{"formula": "Br₄Cl₂Na₂Nb", "sg": "#12", "xc": "PBEsol", "heat of formation [eV/atom]": -1.35}